Calculated properties

- ZrTiPd (I4mm), (110)-oriented surface, 11.2 Å thick layer: optPBE-vdW (remark: doubtful: it includes the strain energy of another functional's geometry) surface energy 1.9 J m⁻²
- VFe8 (I4/mmm): PBEsol (remark: doubtful) formation energy -0.1 eV/atom
- NiSnTe4 (P2/m), V_Sn⁰, pure-element reservoirs, 24-atom supercell: PBEsol defect formation enthalpy ΔHf 1.0 eV
- ZrAuCu4 (F-43m): PBEsol formation energy -0.3 eV/atom